formula, symmetry, system, method, remark, CBM depth below vacuum [eV]
Cd3Hg2S3Se2, C2, "(100) surface, 18.8 Å film", GGA-PBEsol, -, 5.3
AlGeTe₃, -, "neutral missing Te atom in a sheet, supercell size: 40 atoms", r²SCAN, doubtful, 4.1
cadmium bromide CdBr₂, "R3̄m, #166", "nanosheet, number of layers: 3", r²SCAN+D3(BJ), -, 3.9
manganese platinum selenide MnPt₂Se₆, "C2/m, #12", "nanosheet, 1-layer", HSE, -, 4.8
Ca₂N₂S(010) slab, "C2/c, #15", film thickness 3.9 Å, HSE, -, 2.2
GeSiO4, P-421m, "(001) surface, 16.7 Å film", r²SCAN, -, 5.0
LuScS2Br2, -, "neutral Lu-on-Sc antisite in a sheet, 36-atom cell", HISS, -, 3.9
α-CaF₂(311) slab, -, film thickness 11.5 Å, HSE, -, 1.2